At the DFT (r2SCAN) level, orthorhombic SrRu2Ge2 (001) (#70) (slab thickness = 9.7 Å) shows a density of states within about 0.2 eV of the Fermi level of 0.450 states/eV per atom.